Computed values

Q: What does DD-r²SCAN give for the Va_Hf defect in hafnium dioxide (Pca21) (net magnetization 0 μB (q = 0), 1 μB (q = -1)) (remark: the same atoms are lower as another defect; a lower electronic state was found; such values missed their lab check)?
A: The vertical emission energy if radiative (electron capture at charge 0) is 0.66 eV and the vertical photoionization energy (hole release from charge 0) is 6.21 eV.